Formula & Symmetry & Theory & ΔE_f [eV atom⁻¹] \\
\hline
Zn4ScAlO7 & P63/mmc & r2SCAN & -2.40 \\
Mg2NiAu3Zn10 & Cm & r2SCAN & -0.18 \\
rhombohedral La4Ag2InGa & #166 & PET-OMat-S (machine-learned potential) & -0.41 \\
Y3AuIn5 & P-62m & HSE06 & -0.66 \\